DFT results

## gas-phase dissociative electron attachment e⁻ + IrCp(CO)(SMe2) → IrCp(SMe2)⁻ + CO
B2GP-PLYP-D3(BJ)//ωB97X-D3(BJ) results
remark: not checked against measurements
thermochemical threshold energy at 0 K: 2.41 eV

## m-HfO2 (P21/c) with Zr on 50% of cation sites, arranged so the dopants fill neighbouring cation planes in turn, the planes normal to the polar phase's b axis, relaxed lattice, Hf16Zr16O64 simulation cell
r²SCAN+rVV10 results
remark: not checked against measurements
mean optical permittivity: 4.74

## silicon-I, selenium–vacancy pair (Se_Si–V_Si), total magnetic moment 1 μB for q = +1 and 2 μB for q = 0
HISS results
remark: the spin is unsure; this method missed its lab check
transition level above valence band (+1/0): 0.73 eV
transition level below conduction band (+1/0): 0.69 eV

## alpha-Al2O3 in R-3c, Ge on Al's site next to a vacancy of Al, charge 0, spin 1, about C1 symmetry, nucleus: Al with 6 O at 1.82 to 1.99 Å, 1.94 Å from the atom with the most spin
hybrid DFT (HSE06) results
remark: the ground state is unsure; the isotropic part lacks core polarization
principal ²⁷Al hyperfine value (smallest in size): -10.0 MHz
principal ²⁷Al hyperfine value (middle in size): -11.9 MHz
principal ²⁷Al hyperfine value (largest in size): -11.9 MHz

## monoclinic hafnium oxide, arsenic dopant on an oxygen site, 3-coordinate O site, mean O–Hf bond length 2.08 Å, spin-only moments 0 μB (charge +3) and 1 μB (charge +2), charge +3 in a higher-lying local minimum
hybrid DFT (HSE06) results
remark: it has rearranged away from the named sites; one charge is never the lowest (negative U)
mass-weighted displacement ΔQ between the charge states (+3/+2): 5.75 amu^½ Å
largest displacement of an atom between the charge states (+3/+2): 0.49 Å

## 4H-silicon carbide in P63mc, nickel dopant on a silicon site, 4H polytype, charge 0, spin 1, on the hexagonal site of Si, about Cs symmetry, nucleus: Ni with 4 C at 1.95 to 1.97 Å, part of the defect and with the most spin
PBEsol on HSE06 geometries results
remark: not checked against measurements
quadrupole coupling eQVzz/h of ⁶¹Ni: 31.0 MHz

## adsorbed CH3NC(CH3)NCH2 on Co/Si-terminated CoSi(100)
rev-vdW-DF2 results
remark: this method missed its lab check on binding energies
harmonic free energy of adsorption at 10 Pa (200 °C): -1.59 eV
harmonic free energy of adsorption at 10 Pa (300 °C): -1.28 eV
harmonic free energy of adsorption at 10 Pa (400 °C): -0.98 eV

## [In(C2H2O2S)(H2O)4]⁺(aq), distorted octahedral, singlet, ligand bound by 1 carboxyl O and 1 thiol S; ligand, in any protonation state: thioglycolate
B3LYP-D4/C-PCM with no outer waters results
bond length from In to the ligand's carboxyl O: 2.175 Å
bond length from In to the ligand's thiol S: 2.436 Å
shortest bond length from In to water: 2.240 Å
longest bond length from In to water: 2.293 Å

## ordered Hf0.5Zr0.5O2 in Pc, strontium–hydrogen defect pair (Sr_Hf–H_i), polar orthorhombic phase, Hf and Zr in alternate (001) planes, charge -1, C1 symmetry, atom: the defect's H, with 1 O, 1 Zr and 1 Hf as neighbours
DFT (r2SCAN) results
single-atom (Einstein) wavenumber (stiffest axis, with all other atoms held): 3512 cm-1
single-atom (Einstein) wavenumber (middle axis, with all other atoms held): 937 cm-1
single-atom (Einstein) wavenumber (softest axis, with all other atoms held): 634 cm-1

## bare (110) face of molybdenum, bis(tert-butylimido)bis(dimethylamido)molybdenum adsorbed on a full inhibitor layer of 3-hexyne (bound by hexyne → C6H9* + ½ H2; 3.3 per nm²), supercell area of 1.54 nm²
transition-state theory on r²SCAN+rVV10 results
remark: not checked against measurements; with estimated vibrations
log10 of the rate constant of molecular desorption in s⁻¹ (150 °C): 11.5

## P21/c ZrO2 with 6.25% of the cations replaced by Te, fully relaxed, single Zr30Te2O64 SQS
hybrid DFT (HSE06) results
mean static permittivity (at fixed strain): 20.0
lowest principal static permittivity (at fixed strain): 17.2
middle principal static permittivity (at fixed strain): 21.0
highest principal static permittivity (at fixed strain): 21.8

## breaking of the In-As bond in a cluster model of InAs, InCl2(H2O)-AsH2, on reaction with HBr in the aqueous phase, 3 more waters included explicitly, 1 mol dm⁻³ etchant with its components already associated, metal first takes up the new ligand
LC-ωPBE-D3(BJ)/SMD//B3LYP-D4 results
remark: this method missed its lab check; includes the metal's uptake of water; the metal may hold too few waters
Gibbs energy of the product complex relative to the separated reactants (25 °C): -14.6 kJ/mol

## gas-phase dissociation SMe → CH3 + S, parent molecule: methanethiyl radical
CCSD(T)//ωB97X-D3(BJ) results
remark: not checked against measurements
bond dissociation energy at 0 K: 3.02 eV

## amorphous Si3N4 with 4.3 NH2 and 4.3 NH per nm², reaction ethanedithiol → C2H5S2* + H* (by S-H scission, opening one of the surface's Si-N bonds; ethanedithiol = 1,2-ethanedithiol), 1.16 nm² cell, gas at 10 Pa
transition-state theory on HSE06-D3(BJ)//r²SCAN+rVV10 results
remark: r2SCAN+rVV10 missed its lab check on sticking probabilities; a lower path may exist; its edge-sharing tetrahedra may be unusually reactive; one patch of a glass that a learned potential made; the slab has a lower form; with estimated vibrations
log10 of the rate constant of the reaction from the adsorbed state in s⁻¹ (250 °C): 5.3

## wurtzite zinc oxide in P63mc, lithium–hydrogen defect pair (Li_Zn–H_i), q = 0, C3v
HSE06 at r²SCAN's lattice results
bond length H-O (at the defect): 0.961 Å
distance H···O (to the nearest acceptor that the defect's H faces): 2.592 Å
mean distance from Li to 3 O neighbours (for the defect's Li): 1.868 Å

## Ruddlesden-Popper Sr2TiO4 with 2 Ti replaced by Zr per 4 formula units, lowest arrangement found, stress-free, space group P21/c, the ideal Ruddlesden-Popper cell's axes a ≤ b
DFT (LDA) results
remark: the same calculation in r2SCAN+rVV10 missed its lab check
soft-mode frequency along a: 148 cm-1
soft-mode frequency along b: 148 cm-1
soft-mode frequency along c: 202 cm-1
soft-mode share of the ionic permittivity along a: 0.13
soft-mode share of the ionic permittivity along b: 0.13
soft-mode share of the ionic permittivity along c: 0.20

## ZnCl2 adsorbed on α-cristobalite SiO2(101) with 4.9 single silanols per nm², coverage 0.61 per nm², intact
r²SCAN+rVV10 results
remark: this method missed its lab check
adsorption energy (negative if bound): -1.39 eV

## C_ad on NiSi2(111) (Si termination), most favorable site, 2.0 C atoms nm⁻²
rev-vdW-DF2 results
remark: this method missed its lab check on pure metals
adsorption energy (C taken from gaseous CH4 minus 2 H2, negative if exothermic): 3.32 eV

## H2(a) → 2 H(a) over Rh(111) predosed with I to 6.0 atoms/nm², A = 1.01 nm²
harmonic transition-state theory on RPBE//rev-vdW-DF2 results
log10 of the forward rate constant in s⁻¹ (200 °C): 12.9
log10 of the forward rate constant in s⁻¹ (300 °C): 12.9
log10 of the forward rate constant in s⁻¹ (400 °C): 12.8
log10 of the backward rate constant in s⁻¹ (300 °C, per site at unit coverages): 11.0
log10 of the reaction probability per collision from the gas (300 °C, if the layer doesn't block it): -1.9

## amorphous In-Ga-Zn oxide (In:Ga:Zn = 1:4:1), O atom (neighbours Ga at 1.89 Å (which has 4 O), Ga at 1.98 Å (4 O), In at 2.15 Å (5 O), In at 2.39 Å (6 O); 2.85 Å from the defect) at an O vacancy (charge +1; the missing O was bonded to 1 In, 2 Ga and 1 Zn; nearest metals Ga at 1.8 Å, In at 2.3 Å, Zn at 2.7 Å, Ga at 2.8 Å and Zn at 3.2 Å)
DFT (r2SCAN) results
remark: not checked against measurements; a learned potential made the glass; this form is never the stable one in HSE06
isotropic ¹⁷O hyperfine coupling: -92.0 MHz
principal ¹⁷O hyperfine value (smallest in size): -79.0 MHz
principal ¹⁷O hyperfine value (middle in size): -79.0 MHz
principal ¹⁷O hyperfine value (largest in size): -118 MHz

## isolated neutral Fe–Sr atom pair, lowest electronic state found, relative to the separated-atom limit
scalar-relativistic ωB97M-V results
remark: not checked against measurements
interaction energy (2 Å apart): 2.163 eV
interaction energy (2.2 Å apart): 1.183 eV
interaction energy (2.4 Å apart): 0.512 eV

## the reaction Al(CH3CH(CH2)CH3)Cl* → AlCl* + CH3CH(CH2)CH3* on Al/Co-terminated CoAl(110)
rev-vdW-DF2 results
Al-C distance in the transition state (breaking bond): 2.43 Å
magnitude of the transition state's imaginary frequency (rigid slab): 88 cm-1
net Bader charge on the adsorbate in the transition state: 0.42 e
zero-point correction to the forward barrier: -0.03 eV

## amorphous InGaZnO4 with a low mass density of 5.53 g cm⁻³, In atom (neighbours O at 2.04, 2.06, 2.07 and 2.12 Å; nearest metal Zn at 3.31 Å; 2.55 Å from the defect) at an O vacancy (charge +2; the missing O was bonded to 3 In and 1 Ga; nearest metals Ga at 2.1 Å, In at 2.4 Å, In at 2.4 Å, In at 2.6 Å and In at 3.1 Å)
DFT (r2SCAN) results
remark: not checked against measurements; a learned potential made the glass; without the cell's charged background, about 0.2 eV higher per unit of positive charge; with the core hole its sign may differ
initial-state In 1s binding-energy shift (relative to its element's mean in the defect-free film): 0.76 eV
initial-state In 1s binding-energy shift (relative to the same atom without the defect): 0.62 eV

## ordered In0.75Al0.25As in P-43m, cobalt dopant on an indium site, atomically ordered alloy
DD-RSH-CAM results
remark: this charge state isn't settled
distance from the Co atom to its nearest neighbour, As (charge -1): 2.51 Å
displacement of the Co atom from the lattice site (charge -1): 0.00 Å